Simulation summary

Compound & Space group & System & Functional & Remark & Result \\
\hline
chalcopyrite ZnSnN$_2$ & #122 & $\mathrm{Vac_{N}}$ center & DD-RSH-CAM & - & E(+1/0) - E$_{VBM}$ 1.25 eV; E$_{CBM}$ - E(+1/0) 0.00 eV \\
AgAlGeO$_4$(100) & #82 & outermost layer a half-occupied layer of O, subsurface O & DFT-r2SCAN & - & calculated band gap at the surface 1.51 eV \\
SrAl$_4$O$_7$ & #15 & $\mathrm{Al_{i}}$ center, in the growth that favours it most & r2SCAN with HSE06 band edges & further charges may be stable & charge-state +3 formation energy (E$_F$ at the VB maximum) -7.51 eV; charge-state +2 formation energy (E$_F$ at the VB maximum) -3.55 eV; charge-state +1 formation energy (E$_F$ at the VB maximum) -0.33 eV \\
polar orthorhombic HfO$_2$ & #29 & $\mathrm{Mo_{Hf}}$ center & r2SCAN with HSE06 band edges & - & E(-1/-2) - E$_{VBM}$ 5.15 eV; E$_{CBM}$ - E(-1/-2) 0.93 eV; E(-2/-3) - E$_{VBM}$ 5.26 eV; E$_{CBM}$ - E(-2/-3) 0.82 eV; E(-3/-4) - E$_{VBM}$ 5.42 eV; E$_{CBM}$ - E(-3/-4) 0.67 eV \\
LaYO$_2$(O$_2$) & #8 & (010) slab, outermost layer LaYO2(O2), subsurface LaYO2(O2) & DFT-r2SCAN & - & surface formation energy 1.13 J m⁻² \\
Mg4NiO5 & C2/m & (31-2) surface, ending in Mg4NiO5 over Mg4NiO5 & r2SCAN+U & - & surface formation energy 1.10 J m⁻² \\
BeCN$_2$ & #122 & $\mathrm{Fe_{Be}}$ center & DFT-HSE06 & - & E(-2/-3) - E$_{VBM}$ 5.36 eV; E$_{CBM}$ - E(-2/-3) 0.44 eV \\
orthorhombic Cr$_3$C$_2$(001) & - & outermost layer Cr, subsurface Cr and C & DFT-r2SCAN & - & work function φ 4.58 eV \\
AuPS$_4$(101) & #2 & outermost layer S, subsurface 2 S & r2SCAN+rVV10 & - & surface formation energy 0.12 J m⁻² \\
ilmenite-type ZnSnO3 & R-3 & N on O's site & r2SCAN with HSE06 band edges & - & number of unpaired electrons (q = +3) 0.00; number of unpaired electrons (q = +1) 2; number of unpaired electrons (q = 0) 1; number of unpaired electrons (q = -1) 0.00 \\
Sm$_2$O$_2$(CN$_2$) & #164 & $\mathrm{Cl_{O}}$ center & r2SCAN with HSE06 band edges & further charges may be stable; 4f levels left out & E(+1/0) - E$_{VBM}$ 4.33 eV; E$_{CBM}$ - E(+1/0) 0.72 eV; E(0/-1) - E$_{VBM}$ 4.65 eV; E$_{CBM}$ - E(0/-1) 0.40 eV \\
AgCu$_3$O$_2$ & #166 & $\mathrm{O_{i}}$ center & r2SCAN with HSE06 band edges & further charges may be stable & number of unpaired electrons (q = -1) 1 \\